Within DFT-r2SCAN, nitrogen substituting for carbon (site 2 of 4) in Ta2ZrC3 (P-3m1) (1 in 18) is found to have an a-axis length of 3.209 angstrom, a lattice parameter c of 15.74 angstrom, an average distance from the impurity site to the 6 nearest atoms of 2.316 angstrom and a change in cell volume per atom of -0.259 %.
A neutral tungsten monovacancy in W3CsO9 (P6/mmm) (26-atom cell) was studied in DFT-PBE, where its DOS near EF (about ±0.4 eV) equals 0.635 states/eV per atom.